monoclinic Bi₄GaGe₄O₁₄(AsO₄) (space group #6) by HSE06 => volume 15.4 Å3/atom
monoclinic Mg₅W₂N₇ (space group #12) by a learned potential, on a structure that the potential relaxed and DFT didn't => MLIP-relaxed volume (no DFT relaxation) 10.04 Å3/atom, MLIP formation energy (MLIP-relaxed structure, no DFT relaxation) -0.848 eV/atom, machine-learned force field energy above the hull of competing phases (MLFF-optimised geometry, not optimised by DFT) 93 meV per atom
Ru7RhB16 (space group Imm2) by r2SCAN => G 163 GPa, modulus of elasticity 413 GPa
trigonal IrGe₄ (space group #152) by r2SCAN => E_f -0.12 eV/atom
tetragonal ZnAl₂GeAs₄ (space group #82) by HSE06 => theoretical minimum direct energy gap 1.52 eV, theoretical electronic band gap Eg with SOC included 1.23 eV
TiMo6S14Cl12 (space group R-3m) by r²SCAN+D4 => G 10 GPa, modulus of elasticity 26 GPa
CuHgBe5AlTe8 (space group P-42m), interstitial H by r²SCAN, against HSE06's band edges => defect donor level below the conduction band edge 1.43 eV, acceptor level position above Ev 0.61 eV, ionisation energy of the defect's deepest level with respect to the closer band edge 0.61 eV, formation energy of H_i⁺ at the VBM 1.30 eV
rhombohedral TmAg₃Cl₆ (space group #148) by r2SCAN => G 8 GPa, modulus of elasticity 21 GPa